Simulation summary

YFe4Si2 (121) surface [Pnnm]
functional: r²SCAN
vacuum work function: 4.09 eV

OsAs2 (010) [Pnnm]/Al2O3 (11-23) [R-3c] stack
functional: r²SCAN+rVV10
work of separation per unit area: 0.788 J m-2
shortest nearest-neighbor distance across the interface: 1.88 Å
interfacial dipole shift: 0.167 eV

Cr2Mn3Ga [P4/mmm]
functional: r²SCAN
net magnetization: 0.82 μB/atom

I4/mmm CaO2(001) on P63/mmc MoSe2(0001)
functional: r²SCAN+rVV10
work of separation per unit area: 0.364 J m-2
shortest nearest-neighbor distance across the interface: 2.99 Å
interfacial dipole shift: -0.0378 eV